Simulation summary

| crystal | space group | case | functional | remark | result |
|---|---|---|---|---|---|
| SrLaAlGeO6(211) surface | No. 216 | another cut | DFT-r2SCAN | may be polar | surface formation energy 2.3 J/m² |
| In3S4 | No. 8 | - | DFT-HSE06 | - | calculated band gap 2.1 eV |
| CsZn2SiAs3 | No. 131 | - | DFT-HSE06 | - | calculated band gap 0.0 eV |
| KAu2 | Fd-3m | - | DFT-PBEsol | - | magnetization M 0.0 μB/atom |
| ZnIn2As2Br2(010) surface | No. 31 | - | DFT-r2SCAN | - | surface formation energy 0.0 J/m² |
| Na2CaSiS4 | No. 18 | temperature: 300 | Boltzmann equation in r2SCAN | - | mean ratio of phonon line width to phonon frequency at 300 K (DFT-BTE, r2SCAN) 10.37 % |
| CsBaP | No. 62 | - | r2SCAN+rVV10 | - | mass density 4.40 g/cc; energy relative to competing phases -58 meV/atom; cohesive energy (E_coh) 3.11 eV per atom |
| LiMgTaO3 | No. 44 | - | r2SCAN+rVV10 | - | photon-energy span of the optically clear window above the lowest-lying plasmon mode 2.93 eV; photon-energy span of the hyperbolic band 3.02 eV; C* (CIE L*C*h) 15; L* 83; CIE a* -5; CIELAB yellow-blue coordinate b* 14 |
| HfZn2Al | P4/mmm | - | DFT-PBEsol | - | cell volume per atom 16 Å³/atom |
| Bi6TeO12 | No. 2 | - | phonons at Γ and the response to a field (r2SCAN) | - | static dielectric constant used in AMSET 25.3; polar phonon effective energy ħω_eff 43 meV |
| PbSn2GeTe4 | No. 8 | - | r2SCAN+rVV10 | - | rigidity modulus 23 GPa; Young's modulus (Y) 57 GPa |
| ordered In0.5Ga0.5Pb | No. 13 | - | DFT-r2SCAN | - | cell volume per atom 27 Å³/atom |
| CuGaGe2P4 | No. 111 | - | r2SCAN+rVV10 | - | cell volume per atom 19 Å³/atom |
| Li2YScCO2 | No. 160 | - | DFT-r2SCAN | - | rigidity modulus 92 GPa; Young's modulus (Y) 221 GPa |
| Al4Si3O12 | No. 51 | - | DFT-HSE06 | - | magnetization M 0.0 μB/atom |
| Ni5Si3 | No. 193 | - | DFT-r2SCAN | - | K_0 188 GPa |